Calculated properties

Calculations on cubic perovskite RuBaO3 (4 GPa) with GGA-PBE yield a computed bandgap of 0.0 eV.